When SrBr2 [P4/n] is calculated with r²SCAN, the shear modulus is 13 GPa and the elastic modulus (E) is 33 GPa.
We ran r2SCAN+rVV10 on MnCo$_{3}$Se$_{4}$ [No. 115] and found that its atomic volume is 21.6 Å^3/atom.
When PdAgGa2 [C2/m] is calculated with r²SCAN, the formation energy is -0.31 eV atom⁻¹.
When Bi$_{5}$Sn$_{3}$Sc [No. 6] is calculated with r2SCAN+rVV10, the atomic volume is 31.6 Å^3/atom.
When ilmenite-type SnZnO$_{3}$ is calculated with derived from AFQMC on cohesion (with the RPA's size correction), the correlation energy contribution to cohesion is 1.96 eV atom⁻¹.
When MgS [No. 215] is calculated with DD-RSH-CAM, the calculated energy by which the lowest direct gap exceeds the band gap with the DD-RSH-CAM functional is 0.00 eV.
When IrAlCaNaO$_{6}$ [No. 85] is calculated with HSE06, the calculated lowest direct bandgap is 1.46 eV.
When Ru$_{4}$C [No. 164] is calculated with r²SCAN, the ρ is 11.57 g/cm³, the energy above the convex hull of competing phases is 76 meV atom⁻¹, the crystal binding energy relative to isolated atoms is 6.48 eV atom⁻¹ and the electronic DOS g(E$_{F}$) is 0.61 per eV per atom.
We ran r2SCAN+U on VZn$_{3}$O$_{5}$ [No. 2] and found that its atomic volume is 10.5 Å^3/atom.
We ran HSEsol on TiCu$_{3}$CsSe$_{4}$ [No. 11] and found that its calculated lowest direct bandgap is 2.51 eV, its calculated E$_{g}$^SOC is 2.25 eV, its ρ is 5.23 g/cm³ and its energy above the convex hull of competing phases is -11 meV atom⁻¹.
We ran r²SCAN on RuNiW [No. 31] and found that its atomic volume is 13.3 Å^3/atom.
When Li2Cu2O3 [Immm] is calculated with r²SCAN, the maximum local magnetic moment is 0.57 μ_B and the magnetization is 0.00 T.